Computed values

Task: estimate the DFT-r2SCAN result for BeNaBO₃ in No. 176.
Answer: static dielectric constant ε0 5.0

Q: What does r²SCAN+rVV10 give for AgK₂As in No. 63?
A: The static dielectric constant ε0 is 10.3.

Q: What does HSE06+D3 give for wurtzite InAs in No. 186?
A: The static dielectric constant ε0 is 13.1.
As measured, InAs (zincblende, F-43m) has a static permittivity of 14.6 (298 K).

Task: estimate the DFT-r2SCAN result for Na2PdO3 in C2/m.
Answer: static dielectric constant ε0 10.4

Task: estimate the DFT-r2SCAN result for MgLiF₃ in No. 33.
Answer: static dielectric constant ε0 11.8

Q: What does DFT-r2SCAN give for Ti₂Ca₅Sb₆ in No. 55?
A: The static dielectric constant ε0 is 19.0.

Q: What does DFT-r2SCAN give for cubic perovskite MgCsCl₃?
A: The static dielectric constant ε0 is 8.2.

Q: What does DFT-r2SCAN give for Sc₂O₃ in No. 167?
A: The static dielectric constant ε0 is 19.0.
Experimentally, Sc2O3 (phase not stated) has a static permittivity of 14 (single crystal, 298 K, 50 Hz to 50 kHz).